Simulation summary

amorphous Al2O3 film surface with an areal OH density of 7.2/nm², reaction C4H10O3P* + H* → BuPO3H2 at a full inhibitor layer of butylphosphonic acid (bound by BuPO3H2 + OH* → PC4H10O3* + H2O; 5.4 per nm²), in-plane cell area 1.11 nm²
functional: transition-state theory on ωB97M-V//r2SCAN+rVV10
remark: r2SCAN+rVV10 missed its lab check on layers' densities and losses; a higher saddle may lie on the way; one patch of a glass that a learned potential made; other bonds change too; the loss may only thin the layer; the slab has a lower form
log₁₀ of the net reaction rate per surface site (s⁻¹) at 150 °C, side reactions ignored: -0.7
log₁₀ of the net reaction rate per surface site (s⁻¹) at 250 °C, side reactions ignored: 1.9
log₁₀ of the net reaction rate per surface site (s⁻¹) at 350 °C, side reactions ignored: 3.7
log₁₀ of the net reaction rate per surface site (s⁻¹) at 450 °C, side reactions ignored: 5.0

bare Ru(0001) surface, reaction Ru(EtCp)2 → C14H17Ru* + H* (by C-H scission; Ru(EtCp)2 = bis(ethylcyclopentadienyl)ruthenium) at a full inhibitor layer of ethanethiol (bound by EtSH → C2H5S* + ½ H2; 6.3 per nm²), 1.57 nm² supercell, gas pressure 10 Pa
functional: transition-state theory on optB88-vdW//r2SCAN+rVV10
remark: not checked against measurements; a higher saddle may lie on the way; an unconfirmed saddle; assumes that the H is carried off; with estimated vibrations
log₁₀ of the net reaction rate per surface site (s⁻¹) at 150 °C, side reactions ignored: -23.7
log₁₀ of the net reaction rate per surface site (s⁻¹) at 250 °C, side reactions ignored: -19.5
log₁₀ of the net reaction rate per surface site (s⁻¹) at 350 °C, side reactions ignored: -16.6

dried amorphous SiO2, with strained, exposed Si and 1.4 free OH per nm², reaction O-H* + HfCl4 → O-HfCl3* + HCl at a full inhibitor layer of butanethiol (bound by BuSH → C4H9S* + H*; 0.7 per nm²), 1.45 nm² cell, gas at 10 Pa
functional: transition-state theory on HSE06-D3(BJ)//r2SCAN+rVV10
remark: not checked against measurements; one patch of a glass that a learned potential made; the slab has a lower form; with estimated vibrations
log₁₀ of the net reaction rate per surface site (s⁻¹) at 150 °C, side reactions ignored: 3.8
log₁₀ of the net reaction rate per surface site (s⁻¹) at 250 °C, side reactions ignored: 3.2
log₁₀ of the net reaction rate per surface site (s⁻¹) at 350 °C, side reactions ignored: 2.6

bare Cu(111) surface, reaction Ru(dmbd)(CO)3 → Ru(CO)3* + dmbd* (Ru(dmbd)(CO)3 = tricarbonyl(2,3-dimethylbutadiene)ruthenium) at a full inhibitor layer of pyridine (bound by pyridine → C5H4N* + ½ H2; 4.7 per nm²), 1.48 nm² supercell, gas pressure 10 Pa
functional: transition-state theory on r2SCAN+rVV10
remark: not checked against measurements; a surface atom is drawn up, over an unknown barrier; from a constrained structure, not a true saddle; the final products' energy is unknown; with estimated vibrations
log₁₀ of the net reaction rate per surface site (s⁻¹) at 150 °C, side reactions ignored: -42.9
log₁₀ of the net reaction rate per surface site (s⁻¹) at 250 °C, side reactions ignored: -35.4
log₁₀ of the net reaction rate per surface site (s⁻¹) at 350 °C, side reactions ignored: -30.2

a-MoO3 surface (4.1 OH nm⁻²) representing the native oxide of molybdenum, reaction Ru(tmm)(CO)3 → Ru(tmm)(CO)2* + CO (Ru(tmm)(CO)3 = tricarbonyl(trimethylenemethane)ruthenium) at a full inhibitor layer of (dimethylamino)trimethylsilane (bound by SiMe3(NMe2) + H* → SiC3H9* + C2H7N; 2.7 per nm²), less one molecule per cell,, 1.46 nm² supercell, gas pressure 10 Pa
functional: transition-state theory on r2SCAN+rVV10
remark: not checked against measurements; a structure isn't fully relaxed; from a constrained structure, not a true saddle; one patch of a glass that a learned potential made; with estimated vibrations
log₁₀ of the net reaction rate per surface site (s⁻¹) at 150 °C, side reactions ignored: -13.2
log₁₀ of the net reaction rate per surface site (s⁻¹) at 250 °C, side reactions ignored: -10.8
log₁₀ of the net reaction rate per surface site (s⁻¹) at 350 °C, side reactions ignored: -9.0

bare Mo(110), reaction MoCl5 → MoCl4* + Cl* at a full inhibitor layer of thiophene (bound by thiophene → C4H4S*; 2.6 per nm²), less one molecule per cell,, 1.54 nm² cell, gas at 10 Pa
functional: transition-state theory on rev-vdW-DF2//r2SCAN+rVV10
remark: not checked against measurements; an upper limit; with estimated vibrations
log₁₀ of the net reaction rate per surface site (s⁻¹) at 250 °C, side reactions ignored: 4.1
log₁₀ of the net reaction rate per surface site (s⁻¹) at 400 °C, side reactions ignored: 4.1
log₁₀ of the net reaction rate per surface site (s⁻¹) at 550 °C, side reactions ignored: 4.0

bare W(110) surface, reaction MoCl5 → MoCl4* + Cl* at a full inhibitor layer of benzotriazole (bound by benzotriazole → C6H5N3*; 2.0 per nm²), less one molecule per cell,, 1.48 nm² supercell, gas pressure 10 Pa
functional: transition-state theory on r2SCAN+rVV10
remark: not checked against measurements; the product can fall back, so it assumes a further step that takes 1 s; with estimated vibrations
log₁₀ of the net reaction rate per surface site (s⁻¹) at 250 °C, side reactions ignored: -0.9
log₁₀ of the net reaction rate per surface site (s⁻¹) at 400 °C, side reactions ignored: -0.5
log₁₀ of the net reaction rate per surface site (s⁻¹) at 550 °C, side reactions ignored: -0.2

amorphous HfO2 film surface with an areal OH density of 6.7/nm², reaction O-H* + BuCHCH2 → O-(BuCHCH2·H)* (BuCHCH2 = 1-hexene), 1.19 nm² supercell, gas pressure 10 Pa
functional: transition-state theory on optB88-vdW//r2SCAN+rVV10
remark: r2SCAN+rVV10 missed its lab check on sticking probabilities; includes a surface proton's move; one patch of a glass that a learned potential made; the product can fall back, so it assumes a further step that takes 1 s
log₁₀ of the net reaction rate per surface site (s⁻¹) at 150 °C, side reactions ignored: -11.3
log₁₀ of the net reaction rate per surface site (s⁻¹) at 250 °C, side reactions ignored: -10.1
log₁₀ of the net reaction rate per surface site (s⁻¹) at 350 °C, side reactions ignored: -10.8
log₁₀ of the net reaction rate per surface site (s⁻¹) at 450 °C, side reactions ignored: -11.4

β-Si3N4(0001) with 6.0 OH and 6.0 NH per nm², reaction O-H* + HfCp2Cl2 → O-Hf(C5H5)Cl2* + CpH (HfCp2Cl2 = dichlorobis(cyclopentadienyl)hafnium), 1.50 nm² cell, gas at 10 Pa
functional: transition-state theory on r2SCAN+rVV10
remark: this method missed its lab check on sticking probabilities; the slab has a lower form; with estimated vibrations
log₁₀ of the net reaction rate per surface site (s⁻¹) at 150 °C, side reactions ignored: -11.5
log₁₀ of the net reaction rate per surface site (s⁻¹) at 250 °C, side reactions ignored: -9.5
log₁₀ of the net reaction rate per surface site (s⁻¹) at 350 °C, side reactions ignored: -8.2
log₁₀ of the net reaction rate per surface site (s⁻¹) at 450 °C, side reactions ignored: -7.1

Si(100)-2×1:H, with a single H on every dimer atom, reaction Si-H* + HfCl4 → Si-Cl* + HfHCl3 at a full inhibitor layer of butylphosphonic acid (bound by BuPO3H2 + H* → PC4H10O3* + H2; 5.1 per nm²), less one molecule per cell,, 1.18 nm² supercell, gas pressure 10 Pa
functional: transition-state theory on ωB97M-V//r2SCAN+rVV10
remark: not checked against measurements; with estimated vibrations
log₁₀ of the net reaction rate per surface site (s⁻¹) at 150 °C, side reactions ignored: -10.5
log₁₀ of the net reaction rate per surface site (s⁻¹) at 250 °C, side reactions ignored: -5.7
log₁₀ of the net reaction rate per surface site (s⁻¹) at 350 °C, side reactions ignored: -4.2

amorphous WO3 surface bearing 4.1 OH groups per square nanometer, a model of the native oxide on W metal, reaction O-H* + MoCp2H2 → O-MoH(C5H5)2* + H2 (MoCp2H2 = bis(cyclopentadienyl)dihydridomolybdenum), 1.46 nm² supercell, gas pressure 10 Pa
functional: transition-state theory on r2SCAN+rVV10
remark: this method missed its lab check on sticking probabilities; an upper limit; from a constrained structure, not a true saddle; its electronic state is in doubt; one patch of a glass that a learned potential made; with estimated vibrations
log₁₀ of the net reaction rate per surface site (s⁻¹) at 150 °C, side reactions ignored: -16.5
log₁₀ of the net reaction rate per surface site (s⁻¹) at 250 °C, side reactions ignored: -12.7
log₁₀ of the net reaction rate per surface site (s⁻¹) at 350 °C, side reactions ignored: -10.9
log₁₀ of the net reaction rate per surface site (s⁻¹) at 450 °C, side reactions ignored: -9.5

hydroxylated monoclinic ZrO2(-111), with 4.5 bridging OH per nm², reaction O-H* + Hf(NMe2)4 → O-Hf(NMe2)3* + HNMe2 (Hf(NMe2)4 = tetrakis(dimethylamido)hafnium) at a full inhibitor layer of aniline (bound by aniline + OH* → C6H6N* + H2O; 2.3 per nm²), 1.33 nm² cell, gas at 10 Pa
functional: transition-state theory on r2SCAN+rVV10
remark: not checked against measurements; from a constrained structure, not a true saddle; the top may be a constrained point on the way into the layer; with estimated vibrations
log₁₀ of the net reaction rate per surface site (s⁻¹) at 150 °C, side reactions ignored: 2.7
log₁₀ of the net reaction rate per surface site (s⁻¹) at 250 °C, side reactions ignored: 1.5
log₁₀ of the net reaction rate per surface site (s⁻¹) at 350 °C, side reactions ignored: 0.8

pristine C54-TiSi2(001), reaction Hf(NMe2)4 → C8H23HfN4* + H* (by C-H scission; Hf(NMe2)4 = tetrakis(dimethylamido)hafnium) at a full inhibitor layer of aniline (bound by aniline → C6H6N* + H*; 4.5 per nm²), 1.57 nm² supercell, gas pressure 10 Pa
functional: transition-state theory on r2SCAN+rVV10
remark: not checked against measurements; a higher saddle may lie on the way; assumes that the H is carried off; the inhibitors move aside, over an unknown barrier; the slab has a lower form; with estimated vibrations
log₁₀ of the net reaction rate per surface site (s⁻¹) at 150 °C, side reactions ignored: -32.8
log₁₀ of the net reaction rate per surface site (s⁻¹) at 250 °C, side reactions ignored: -27.9
log₁₀ of the net reaction rate per surface site (s⁻¹) at 350 °C, side reactions ignored: -24.6

H-terminated Si0.5Ge0.5(100)-(2×1) (one H per dimer atom), reaction Ge-H* + SiH4 → Ge-SiH3* + H2, 1.22 nm² supercell, gas pressure 10 Pa
functional: transition-state theory on rev-vdW-DF2//r2SCAN+rVV10
remark: this method missed its lab check on sticking probabilities; one random arrangement of the alloy
log₁₀ of the net reaction rate per surface site (s⁻¹) at 150 °C, side reactions ignored: -17.3
log₁₀ of the net reaction rate per surface site (s⁻¹) at 250 °C, side reactions ignored: -13.5
log₁₀ of the net reaction rate per surface site (s⁻¹) at 350 °C, side reactions ignored: -10.9
log₁₀ of the net reaction rate per surface site (s⁻¹) at 450 °C, side reactions ignored: -9.0

amorphous TiO2 film surface with an areal OH density of 4.1/nm², reaction Ru(tmm)(CO)3 → Ru(tmm)(CO)2* + CO (Ru(tmm)(CO)3 = tricarbonyl(trimethylenemethane)ruthenium) at a full inhibitor layer of acetic acid (bound by AcOH + OH* → C2H3O2* + H2O; 4.1 per nm²), less one molecule per cell,, 1.46 nm² supercell, gas pressure 10 Pa
functional: transition-state theory on ωB97M-V//r2SCAN+rVV10
remark: not checked against measurements; from a constrained structure, not a true saddle; its electronic state is in doubt; one patch of a glass that a learned potential made; with estimated vibrations
log₁₀ of the net reaction rate per surface site (s⁻¹) at 150 °C, side reactions ignored: -13.1
log₁₀ of the net reaction rate per surface site (s⁻¹) at 250 °C, side reactions ignored: -10.8
log₁₀ of the net reaction rate per surface site (s⁻¹) at 350 °C, side reactions ignored: -9.2

bare TiN(100), reaction [C4H7O]* + RuCp2 → C5H5* + [C4H7O]Ru(C5H5)* (RuCp2 = bis(cyclopentadienyl)ruthenium) at a full inhibitor layer of butanal (bound by butanal → C4H7O* + ½ H2; 5.6 per nm²), 1.78 nm² cell, gas at 10 Pa
functional: transition-state theory on rev-vdW-DF2//r2SCAN+rVV10
remark: not checked against measurements; from a constrained structure, not a true saddle; its electronic state is in doubt; the final products' energy is unknown; with estimated vibrations
log₁₀ of the net reaction rate per surface site (s⁻¹) at 150 °C, side reactions ignored: -62.7
log₁₀ of the net reaction rate per surface site (s⁻¹) at 250 °C, side reactions ignored: -50.6
log₁₀ of the net reaction rate per surface site (s⁻¹) at 350 °C, side reactions ignored: -42.4

AlN(0001) with θ(NH2) = 0.75 and θ(NH3) = 0.25 per top-layer Al atom, reaction N-H* + HfCpCl3 → N-HfCl3* + CpH (HfCpCl3 = trichloro(cyclopentadienyl)hafnium), 1.00 nm² supercell, gas pressure 10 Pa
functional: transition-state theory on r2SCAN+rVV10
remark: this method missed its lab check on sticking probabilities; the polar slab has an unscreened field; the saddle may be that of another motion; with estimated vibrations
log₁₀ of the net reaction rate per surface site (s⁻¹) at 150 °C, side reactions ignored: -15.0
log₁₀ of the net reaction rate per surface site (s⁻¹) at 250 °C, side reactions ignored: -12.7
log₁₀ of the net reaction rate per surface site (s⁻¹) at 350 °C, side reactions ignored: -11.2
log₁₀ of the net reaction rate per surface site (s⁻¹) at 450 °C, side reactions ignored: -10.0